First-principles data

According to r²SCAN, GdRhTe (F-43m, No. 216) has a magnetic moment of 2.33 μB/atom. At the r²SCAN level, Ti3MoMn (Cmcm) shows a magnetic moment of 0.00 μB/atom. According to r2SCAN+U, Li4FeTaO6 (C2, No. 5) has a magnetic moment of 0.00 μB/atom. According to r²SCAN, Ce3AlVS7 (P63) has a magnetic moment of 0.00 μB/atom. According to r2SCAN+U, TlCa2PuCl8 (P2/m) has a magnetic moment of 0.42 μB/atom. At the r²SCAN level, RbCaCdF6 (Imma, No. 74) shows a magnetic moment of 0.00 μB/atom. According to r2SCAN+U, Ti15NbO32 (P-4m2, No. 115) has a magnetic moment of 0.00 μB/atom. According to r²SCAN, Fe4Zn5 (I4/mmm, No. 139) has a magnetic moment of 1.17 μB/atom. According to r²SCAN, Sr5Pb3F (I4/mcm) has a magnetic moment of 0.10 μB/atom. At the r²SCAN level, Zr2CoPt (Amm2, No. 38) shows a magnetic moment of 0.00 μB/atom. According to r²SCAN, Rb3Rh2O4 (Cmcm, No. 63) has a magnetic moment of 0.00 μB/atom. According to r2SCAN+rVV10, C6H4CuN6O2 (P2_1/m, No. 11) has a magnetic moment of 0.00 μB/atom. At the r²SCAN level, Zr2FeRu5B2 (P4/mbm, No. 127) shows a magnetic moment of 0.00 μB/atom. According to r2SCAN+U, iron ludwigite (Fe3O2(BO3)) (Pbam, No. 55) has a magnetic moment of 0.00 μB/atom. At the r²SCAN level, Eu3In2O7 (Cmc2_1, No. 36) shows a magnetic moment of 1.58 μB/atom. According to r²SCAN, CeCu2NpO2Se2 (P4mm, No. 99) has a magnetic moment of 0.38 μB/atom. At the r2SCAN+U level, AgNi2F6 (P-1, No. 2) shows a magnetic moment of 0.41 μB/atom. At the r2SCAN+U+rVV10 level, Ti3SIBr6 (P3m1, No. 156) shows a magnetic moment of 0.27 μB/atom. According to r2SCAN+rVV10, C8H16I4O4U (P2_1/c, No. 14) has a magnetic moment of 0.00 μB/atom. According to r2SCAN+U, ScVF6 (Fm-3m, No. 225) has a magnetic moment of 0.00 μB/atom. According to r²SCAN, KVSe2 (R-3m) has a magnetic moment of 0.50 μB/atom. According to r²SCAN, Co5Ni4Pt (P1, No. 1) has a magnetic moment of 1.26 μB/atom. At the r2SCAN+rVV10 level, Al2AmSe4 (Cccm) shows a magnetic moment of 1.00 μB/atom. At the r2SCAN+rVV10 level, KNpBr6 (C2/m) shows a magnetic moment of 0.00 μB/atom.